Simulation summary

[r2SCAN] VRuRh6 [P4/mmm, tetragonal]: plasma frequency = 5.73 eV, rms Fermi velocity = 4.41 ×10⁵ m/s, resistivity times mean free path = 7.27 ×10⁻¹⁶ Ω m², lowest plasma frequency = 5.44 eV, highest plasma frequency = 5.87 eV, resistivity times mean free path along best axis = 7.07 ×10⁻¹⁶ Ω m²
[r²SCAN+rVV10] CoTa2Se5 [Cmcm, orthorhombic]: states at Fermi level with spin-orbit coupling = 0.23 per eV per atom
[r2SCAN] Sm4Co3Ga16 [P4/mmm, tetragonal]: bulk modulus = 94 GPa
[r2SCAN] MgTaPd14 [P4/mmm, tetragonal]: quadrupole coupling size (Ta) = 447 MHz, highest NQR line (Ta) = 95.8 MHz